Calculations on ordered Mg0.5Zn2.5Hf2 in P4/mmm with PET-MAD-S 1.6 (machine-learned potential) (remark: doubtful: it relaxed to a cell whose proportions differ from the given one's by over 8%) yield a lowest optical phonon at the zone centre (negative if imaginary) of 44.36 cm⁻¹.